First-principles data

SrHfPdAs2 [I-4m2] | GGA-PBEsol | bulk modulus 68 GPa
Al$_2$Ga$_3$InSb$_6$ [C222] | GGA-PBEsol | bulk modulus 51 GPa